Task: estimate the rev-vdW-DF2//r2SCAN+rVV10 result for the etch step (*O)3Si(OH) + HCl(g) → (*O)3SiCl + H2O(g) (HCl replacing OH) on α-quartz SiO2(10-10) with 7.6 vicinal silanols per nm² (1.31 nm² cell) (remark: not checked against measurements).
Answer: reactant adsorption energy (negative if bound) -0.38 eV, net energy change from isolated reactants to isolated products 0.60 eV, reaction energy before product desorption (relative to isolated reactants) -0.01 eV and desorption energy of the gas-phase product 0.61 eV

Q: What does ωB97M-V//r2SCAN+rVV10 give for the reaction GeH2(g) + H* → GeH3* (insertion in a surface bond) at a surface Si atom on H/Si(001)-(2×1) (2.36 nm² surface cell) (remark: not checked against measurements)?
A: The adsorption energy before reaction (negative if bound) is -0.88 eV and the reaction energy relative to the separated reactants is -2.01 eV.